Simulation summary

Q: What does r²SCAN give for amorphous Ru37Ta37N26 with one added Pd atom (relaxed from the largest voids, site-averaged) (remark: a learned potential made the glass)?
A: The Bader effective charge of Pd at the easiest hop's saddle, positive for electron loss is -0.48 e, the QTAIM atomic volume of Pd at the saddle point of the hop with the smallest migration barrier is 17.4 Å^3, the magnetic moment of Pd at the saddle point of the lowest-barrier hop is 0 μB and the nearest-neighbor distance of Pd at the saddle point of the lowest-barrier hop is 2.19 angstrom.